Calculated properties

Q: What does DFT-PBEsol give for Pd₄TiV (space group C2/m) (remark: doubtful: it relaxed to a cell whose proportions differ from the given one's by over 8%)?
A: The density of states within about 0.4 eV of the Fermi level is 0.838 states/eV per atom and the energy of mixing from VPd2 and TiPd2 in the Immm structure is 8.346 meV/atom.

Q: What does DFT (r2SCAN) give for In replacing Y (next to 2 B and 4 Se) in BSe₄Y₅ (space group I4/m) (1 in 15)?
A: The substitution energy is 3.75 eV.